First-principles data

hexagonal germanium(IV) oxide, Li dopant on a Ge site (Li_Ge); DD-RSH-CAM; Li–O nearest-neighbour bond length for charge -1 1.76 angstrom; Li dopant offset from the lattice site at q = -1 0.31 angstrom; Li–O nearest-neighbour bond length for charge -2 1.81 angstrom; Li dopant offset from the lattice site at q = -2 0.42 angstrom; Li–O nearest-neighbour bond length for charge -3 1.87 angstrom; Li dopant offset from the lattice site at q = -3 0.20 angstrom